Calculated properties

When aqueous [Fe(C5H9NO2)(OH)(H2O)4]²⁺ (octahedral, sextet, ligand bound by 1 carboxyl O, protonated at amine N; ligand, in any protonation state: L-prolinate) is calculated with ωB97M-V/SMD//B3LYP-D4 with no outer waters, the IAO-derived charge on the iron atom is 1.90 e, the intrinsic atomic orbital charge on the L-prolinate ligand is 0.29 e, the net charge of the coordinated OH group in the intrinsic atomic orbital basis is -0.57 e, the mean q_IAO per H₂O ligand is 0.09 e, the q_IAO(most positive H) is 0.446 e and the electron spin population at the iron centre is 4.30.
We ran DD-PBE0 on interstitial O in amorphous InGaZnO4 (cooled at 3 K/ps) (at a site where it rests at charge 0 as a peroxide ion, with O bonded to Zn at 2.05 Å, In at 2.24 Å, In at 2.26 Å, and O bonded to In at 2.13 Å, In at 2.17 Å) (remark: a learned potential made the glass; not checked against measurements, and a related check on crystals missed; one site in one model; includes a lasting rearrangement of the glass) and found that its (0/2-) level's depth below the conduction band minimum is 1.34 eV and its (0/2-) level relative to the valence band maximum is 2.25 eV.
When an isolated slab with 5 metal-atom layers built from bulk non-polar Pbcn HfO2 in the (010) orientation (indices based on a 4.9 × 5.7 × 5.2 Å unit cell, bare surfaces) is calculated with r2SCAN+rVV10 (remark: not checked against measurements), the cation layer 1 effective coordination number (layers numbered from the surface, mean of top and bottom) is 4.8, the cation layer 2 effective coordination number (layers numbered from the surface, mean of top and bottom) is 5.8 and the cation layer 3 effective coordination number (layers numbered from the surface, mean of top and bottom) is 5.9.
We ran r2SCAN meta-GGA on Ge-doped wurtzite ZnO with Ge on 4.17% of cation sites and charge-compensating vacancies on 4.17% of cation sites (fully relaxed, single Zn44Ge2O48 SQS, single domain) (remark: not checked against measurements) and found that its second-order elastic constant C11 is 182 GPa, its second-order elastic constant C12 is 107 GPa, its second-order elastic constant C13 is 94 GPa, its second-order elastic constant C33 is 192 GPa and its second-order elastic constant C44 is 36 GPa.
When one Au adatom on H/Si(100)-(2×1) with H–Si–Si–H dimers is calculated with transition-state theory on PBEsol (remark: the same calculation in r2SCAN+rVV10 missed its lab check on barriers; it has partly or wholly broken a bond of the surface; the prefactor is assumed, and may be tenfold off), the hop frequency per pathway in the second easiest direction at 25 °C is 0.042 s⁻¹, the hop frequency per pathway in the second easiest direction at 100 °C is 37 s⁻¹, the hop frequency per pathway in the second easiest direction at 250 °C is 92000 s⁻¹ and the hop frequency per pathway in the second easiest direction at 400 °C is 7.5e+06 s⁻¹.
When H interstitial in 1:1:4 (In:Ga:Zn) amorphous In-Ga-Zn oxide is calculated with r2SCAN meta-GGA (remark: a learned potential made the glass; not checked against measurements; the RPA puts such levels lower in energy; some of its traps are shallow in r2SCAN, and may ionise in a larger cell), the standard deviation over samples of the +1/-1 occupancy level, each charge at its most stable site is 0.27 eV.
When non-crystalline Ta36Si54N10 (quenched from the melt) is calculated with DFT (PBEsol) (remark: a learned potential made the glass), the density is 9.06 g/cc.
When an O atom (bonded to 1 Ga and 2 Zn; 3.14 Å from the defect) at interstitial H (charge -1; as H on metal; nearest metals Zn at 1.7 Å, In at 2.0 Å, In at 2.8 Å, In at 3.0 Å and Zn at 3.1 Å) in amorphous phase of In-Ga-Zn-O with 5:1:6 cation stoichiometry is calculated with r2SCAN meta-GGA (remark: not checked against measurements; a learned potential made the glass; usually not the lowest form at this charge; without the cell's charged background, about 0.2 eV higher per unit of positive charge; with the core hole its sign may differ), the O 1s BE shift (initial state only) vs. mean O BE of the defect-free film is -0.46 eV and the O 1s binding energy shift in the initial-state approximation, relative to the same atom without the defect is 0.05 eV.
When the gas-phase dissociative electron attachment e⁻ + Ru(EtCp)Me → RuMe + EtCp⁻ is calculated with ωB97M-V//ωB97X-D3(BJ) (remark: not checked against measurements), the thermochemical threshold at 0 K is 2.23 eV.
We ran HSE06 on r2SCAN+rVV10 geometries on O-deficient, Sm-doped monoclinic Hf0.5Zr0.5O2 (P21/c), 6.25% of cation sites holding Sm and 1.56% of O sites empty for charge neutrality (fully relaxed, single Hf15Zr15Sm2O63 SQS) (remark: not checked against measurements; 4f levels left out) and found that its ΔE_HOMO relative to the polar Pca2_1 phase, aligned at the anions is 0.05 eV and its E_CBM − E_CBM(polar Pca21 phase), aligned at the anions is 0.53 eV.
When arsenic replacing silicon at the carbon-core 30° Shockley partial basal dislocation in carborundum [P6_3mc] (4H polytype, Burgers vector 1/3⟨1-100⟩, line along ⟨11-20⟩, glide plane (0001), core structure: glide set, with its core atoms paired along the line, one defect per 12.3 Å of line) is calculated with r2SCAN meta-GGA, the dNN(As), bulk, q = +1 is 1.92 Å and the Löwdin charge of As in the bulk, charge state +1 is 1.20 e.
We ran LAK on r2SCAN geometries on an In atom (bonded to 6 O; to 5 O without the defect; 3.08 Å from the defect) at an O vacancy (charge +2; the missing O was bonded to 1 In and 2 Ga; nearest metals Ga at 2.3 Å, In at 2.5 Å, Ga at 2.6 Å, In at 3.1 Å and In at 3.6 Å) in amorphous In-Ga-Zn oxide (In:Ga:Zn = 2:1:1) (remark: such values missed their lab check, which had only other elements; a learned potential made the glass) and found that its ¹¹⁵In quadrupolar coupling constant C_Q is 246 MHz.
When O-deficient, Mn-doped monoclinic Hf0.5Zr0.5O2 (P21/c), 9.38% of cation sites holding Mn and 4.69% of O sites empty for charge neutrality (fully relaxed, single Zr15Hf14Mn3O61 SQS) is calculated with HSE06 hybrid DFT (remark: not checked against measurements), the computed band gap (counting any defect levels) is 3.43 eV.
We ran HSE06 on r2SCAN geometries on an O atom (bonded to 1 In and 2 Ga at 1.91 to 2.16 Å) in a-InGaO (In:Ga = 1:1) (defect-free quenched configuration #3) (remark: such values missed their lab check; a learned potential made the glass) and found that its C_Q(¹⁷O) is 3.65 MHz.
When an arsenic substitutional on nitrogen in wurtzite gallium mononitride (charge +1, spin 1/2, about C1 symmetry, nucleus: N with 4 Ga at 1.93 to 1.97 Å, 3.2 Å from the atom with the most spin) is calculated with r2SCAN on HSE06 geometries (remark: the sign means little, as η is near 1), the quadrupolar coupling constant CQ for nitrogen-14 is -0.34 MHz.
We ran RPBE//r2SCAN+rVV10 on an inhibitor layer of butylphosphonic acid (bound by BuPO3H2 → PC4H10O3* + ½ H2) on bare Pt(111) (1.67 nm² cell) (remark: r2SCAN+rVV10 missed its lab check on layers' densities and losses) and found that its reaction energy per additional molecule on increasing the coverage from 3.6 to 4.2 nm⁻² is -1.13 eV.